gaseous WOCl4(thf)⁺, doublet, cation of: tetrachlorooxo(tetrahydrofuran)tungsten
functional: ωB97X-D3(BJ)
Hirshfeld charge on W: 0.68 e
Hirshfeld charge of the lone O atom attached to the central W atom: -0.20 e
least positive Hirshfeld partial charge among the chlorine atoms: -0.01 e
maximum Hirshfeld atomic charge q_max(Cl): 0.04 e
Hirshfeld charge of the coordinated thf: 0.43 e
W Hirshfeld spin population: 0.01